DFT results

[HSE06@PBE] orthorhombic SnGeS2 (No. 26), freestanding sheet, number of layers: 3: computed E_g^dir = 1.682 eV